Computed values

Calculations on Cd₂OS (space group P4̄m2) with r2SCAN meta-GGA (remark: doubtful: the cell and its end members may not have kept one structure) yield an E_mix (ref. CdS and CdO, both F4̄3m) of 56.40 meV per atom.